{"formula": "2×1-reconstructed Si(100) slab with both atoms of every dimer singly F-terminated", "case": "surface Si atom (bonded to F and 3 Si, and to N of the adsorbate; 1.2 Å below the adsorbate-free surface's top heavy atom) beside intact adsorbed ZrCp(NMe2)3, adsorbed at an areal density of 0.85/nm²", "xc": "PBEsol ΔSCF on r2SCAN+rVV10 geometries", "remark": "its lab check passed, but had no case like this; at best metastable, as a reacted form is lower", "Si 2p3/2 core-level binding energy (CLBE, from the surface's pre-adsorption vacuum level, aligned to one measured peak) [eV]": 106.72, "ΔE_B(Si 2p3/2) relative to the substrate line [eV]": 1.09}